{"formula": "monoclinic Sr5CaO6", "sg": "C2/m, monoclinic", "xc": "r2SCAN+D3(BJ)", "enthalpy of formation [eV per atom]": -3.08}
{"formula": "orthorhombic In2Ga4AlSb7", "sg": "Imm2, orthorhombic", "case": "point defect V_{Sb}^{0} (next to 1 Al and 3 Ga), vs. pure elements, 28 atoms/cell", "xc": "optPBE-vdW", "remark": "doubtful: it includes the strain energy of another functional's geometry", "ΔEf [eV]": 2.04}
{"formula": "tetragonal Ru3Ir2NiAl2", "sg": "P4/mmm, tetragonal", "xc": "DFT-PBEsol", "remark": "without LO-TO splitting", "ω_max(Γ) [cm^-1]": 356}
{"formula": "tetragonal Ca3ZrPd4", "sg": "P4/mmm, tetragonal", "xc": "HISS", "calculated Eg [eV]": 0.00}
{"formula": "ferroelectric LiNbO3", "case": "point defect Te_{Nb}, Te doping level: 25%", "xc": "SCAN", "largest atomic spin magnetic moment [μB]": 0.200}
{"formula": "cubic YCu6O8Cl", "sg": "Fm-3m, cubic", "case": "point defect Ni_{Cu}, 1-in-12 replacement", "xc": "r2SCAN+rVV10", "density of states within about 0.4 eV of the Fermi energy [states/eV per atom]": 0.461}
{"formula": "HfZr2TiN2", "sg": "Amm2", "case": "(010) surface, 3.8 Å film", "xc": "PBEsol+DMFT", "largest lasting magnetic moment of any d shell in the paramagnetic regime [μB]": 0.201, "max. d-shell μ_inst [μB]": 1.466, "QP mass enhancement": 1.074}
{"formula": "tetragonal MgSc2Zn", "sg": "P4/mmm, tetragonal", "xc": "hybrid DFT (HSE06)", "remark": "doubtful", "mean Fermi velocity ⟨vF⟩ [10⁵ m/s]": 2.971}
{"formula": "tetragonal In2TeS4", "sg": "I4/m, tetragonal", "case": "point defect V_{Te}^{0}, vs. pure elements, 28 atoms/cell", "xc": "DFT-PBEsol", "ΔEf [eV]": 2.23}
{"formula": "V4SiSb2", "sg": "I4/mcm", "case": "(101) surface, 8.4 Å film", "xc": "MACE-MPA-0 (machine-learned potential)", "surface energy σ [J/m^2]": 1.42}
{"formula": "tetragonal Sr4Mg3Al", "sg": "P4/mmm, tetragonal", "xc": "SevenNet-0 (machine-learned potential)", "cell volume per atom [A^3/atom]": 35.3}
{"formula": "triclinic K4InGa3S8", "sg": "P1, triclinic", "xc": "MACE-MPA-0 (machine-learned potential)", "shear sound speed (polycrystalline) [km s⁻¹]": 2.243, "Debye characteristic temperature from elastic data [K]": 247.1}
{"formula": "rhombohedral Cs2K2ZnSb2", "sg": "R-3m, rhombohedral", "xc": "DFT (LDA)", "enthalpy of formation [eV per atom]": -0.46}
{"formula": "LaRuPdSi2", "sg": "I-4m2", "case": "(100) surface, 10.3 Å film", "xc": "hybrid DFT (HSE06)", "density of states within about 0.2 eV of the Fermi energy [states/eV per atom]": 0.294}
{"formula": "LaSb", "case": "slab cut parallel to the (110) plane, approximately 15 Å thick, with Lu on the outermost La sites", "xc": "DFT (r2SCAN)", "vacuum work function [eV]": 4.01}
{"formula": "monoclinic PdZrMoSe6", "sg": "Cm, monoclinic", "xc": "DFT (r2SCAN)", "density of states within about 0.2 eV of the Fermi energy [states/eV per atom]": 0.230}
{"formula": "Zn8S3Se4Te", "sg": "Pm", "case": "neutral Zn vacancy (site 8 of 8), 32-atom cell, from the pure elements", "xc": "PBEsol+D3(BJ)", "remark": "doubtful: it includes the strain energy of another functional's geometry", "ΔEf [eV]": 2.92}
{"formula": "YbVO4", "sg": "I41/amd", "case": "(110) surface, 4.9 Å film", "xc": "DFT (r2SCAN)", "remark": "doubtful; 4f levels left out", "E_vac − E_CBM [eV]": 4.52}
{"formula": "RuNi2Cu", "sg": "R3m", "case": "(11-20) surface, 3.8 Å film", "xc": "GAM", "remark": "doubtful: it includes the strain energy of another functional's geometry", "surface energy σ [J/m^2]": 2.19}
{"formula": "(1 0 0) tetragonal Cd5SSe4 surface", "sg": "I-4m2, tetragonal", "case": "t_film = 6.4 Å", "xc": "HISS", "calculated Eg [eV]": 2.71}
{"formula": "tetragonal Ti2TaSb", "sg": "P42/mmc, tetragonal", "case": "point defect Ta_{Sb}^{0}, 32-atom supercell", "xc": "DFT (r2SCAN)", "density of states within about 0.4 eV of the Fermi energy [states/eV per atom]": 1.131}
{"formula": "hexagonal Ta2VN3", "sg": "P-6m2, hexagonal", "xc": "DFT (r2SCAN)", "density of states within about 0.4 eV of the Fermi energy [states/eV per atom]": 0.095}
{"formula": "orthorhombic ZnAlNO", "sg": "Pca21, orthorhombic", "xc": "hybrid DFT (HSE06)", "enthalpy of formation [eV per atom]": -1.57}
{"formula": "Zr5MnSb2", "sg": "I4/mcm", "case": "(100) surface, 11.0 Å film", "xc": "DFT (r2SCAN)", "remark": "doubtful", "vacuum work function [eV]": 4.04}